Simulation summary

GeBiSbTe₄ [Cm], -1.2% biaxial strain in the (100) plane by r2SCAN+rVV10 -> longest Sb–neighbour distance in the first coordination sphere 3.215 Å, ε$_⊥$ (normal to the (100) plane) 0.968 %
tetragonal LiAgAlInS$_4$ [I-4] by PET-OMat-S (machine-learned potential) -> elastic modulus C$_{44}$ 26.42 GPa, isotropic Poisson ratio (VRH) 0.327, polycrystalline longitudinal sound velocity 4.492 km/s, S-wave velocity of the polycrystalline material 2.279 km/s, θ$_D$^el 269.6 K
trigonal Hf$_2$Sn$_3$S$_6$Se$_4$ [P3m1], at a pressure of 3 GPa by SCAN+rVV10 -> electron effective mass m* 0.50 m₀
trigonal In$_4$Al$_2$N$_5$P [P3m1] by HSE12 -> calculated band gap 0.00 eV
tetragonal NbMo$_7$ [P4/mmm] by r²SCAN -> average volume per atom 15.9 A^3/atom
In4GaB2P7 [Imm2], +1% biaxial strain in the (010) plane by GGA-PBEsol -> median of the energy distribution of optical transitions 3.844 eV, strain energy 1.739 meV per atom, mean in-plane stress (negative in compression) 1.459 GPa
MnNi7 [I4/mmm] by MEAM (force field) -> average volume per atom 11.1 A^3/atom
monoclinic C$_5$H$_8$Te$_3$ [C2/c] by HLE17 -> calculated direct band gap 1.198 eV
orthorhombic ordered Mg$_{1.5}$Zn$_{0.5}$Au [Cmmm], uniaxially strained by -1% along [010] by GGA-PBEsol -> calculated band gap 0.00 eV
tetragonal Ba$_2$SH$_2$ [I4/mmm], in the unit cell of Ra$_2$SH$_2$ by HSE06 -> calculated direct band gap 3.215 eV, median of the energy distribution of optical transitions 6.792 eV
trigonal ordered GaSe$_{0.625}$S$_{0.375}$ [P3m1], +2% (0001) biaxial strain, out-of-plane dimension fixed by HSE06@PBE -> calculated band gap 1.56 eV
orthorhombic TiWMo₂Si₂Ge₆ [Imm2] by MACE-MPA-0 (machine-learned potential) -> bulk modulus B 157 GPa
monoclinic CdMnTe$_2$ [Cm], ε$_{biax}$ = -2% in the (001) plane by GGA-PBEsol -> electron effective mass m* 1.22 m₀
tetragonal SbPTe [P4/nmm] by r2SCAN+D3(BJ) -> ρ 6.202 g/cm3, mean NN distance 2.898 Å, cell length a 3.759 Å, lattice parameter c 10.62 Å, average distance from the Te site to its 4 nearest neighbors 3.047 Å
rhombohedral Ga$_2$Al$_5$As$_7$ [R3m] by PET-OMat-S (machine-learned potential) -> formation enthalpy -0.44 eV per atom
tetragonal Au$_3$Mg [I4/mmm], uniaxially strained by +2% along [001] by MACE-MPA-0 (machine-learned potential) -> strain energy 1.267 meV per atom, uniaxial stress (+ tensile, − compressive) 1.175 GPa